First-principles data

[our DFT code (r2SCAN)] GaAs, doped with 10^18 cm⁻³ Ge, grown at 900 °C with anion share 0 and 10^−3.5 bar of hydrogen, annealed at 350 °C: log₁₀ of the free-hole density nh in cm⁻³ = 18.00, log10 of the compensating charge density in cm⁻³ = 12.59, solid solubility as log10(atoms/cm³) = 20.35, chemical-potential supersaturation = -1.02 eV
[PBE] Pt3Cd (#51), (1 0 0) slab: surface energy γ = 1.12 J/m²
[the study of a defect (r2SCAN, against HSE06's band edges)] spinel ZnRh2O4, interstitial H (H_i): energy of formation of the defect with the Fermi energy at the gap centre, in the growth limit that favours it = 2.00 eV, defect formation energy of interstitial hydrogen in the +1 charge state for EF at the top of the valence band = 0.34 eV
[HSE06+D3] BaCdI4 (#125): E_form = -1.34 eV per atom
[r2SCAN, against HSE06's band edges] rock salt CaSe, substitutional Na on the Ca site (Na_Ca): acceptor energy level EA measured from the top of the valence band = 0.26 eV, depth of the defect's deepest level from the nearer band edge = 0.26 eV
[r2SCAN (on a learned potential's structures, which DFT didn't relax again where its forces were small, with any size correction from that potential's own relaxations)] spinel MgGa2O4, ion: Mg, by: vacancy, directions: 3: magnesium vacancy migration energy for three-dimensional diffusion = 0.48 eV
[PBE with harmonic transition-state theory and trapping] hydrogen in molybdenum with 220 ppm of rhodium at 100°C: decimal logarithm of the apparent diffusion coefficient in square metres per second = -9.360
[our DFT code (LDA)] CN adsorbed on the C-terminated 3C-SiC(111) surface at a strain of +2.5% (remark: counted from the hydrogen-terminated face): change in surface stress (Δf) = -1.56 N/m
[HSE06] ordered AlAs0.8P0.2 (#36): calculated band gap = 2.44 eV
[r2SCAN] Sm2Al6H (#38) (remark: 4f levels left out): calculated band gap = 0.00 eV
[drift-diffusion with HSE06 capture coefficients and PBE+U band edges corrected to HSE06] Hg in 700 nm of Ga21In15N36, doped to 1e17 cm⁻³: OCV = 1.49 V
[VASP (PBEsol, Makov-Payne)] F at a three-coordinated site next to Si in the polar phase of HfO2 (Δμ(O) = −3 eV) (remark: Fermi level 2 eV below the conduction edge): ΔE_form = 1.24 eV
[r2SCAN+rVV10] Li3B8N9 (#8), (1 0 0) slab (remark: may be polar): surface energy γ = 0.70 J/m²
[PBE] WAs (#129): V/N = 16.0 Å3/atom
[r2SCAN] ZnBeS2 (Pna21): ρ_calc = 3.42 g/cm3, energy relative to the most stable decomposition products = 14 meV per atom, E_coh per atom = 3.88 eV per atom
[r2SCAN] ordered NiSn0.25Ge0.75 (#11): ρ_calc = 8.30 g/cm3, energy relative to the most stable decomposition products = 25 meV per atom, E_coh per atom = 4.41 eV per atom, density of states at the Fermi level = 0.37 per eV per atom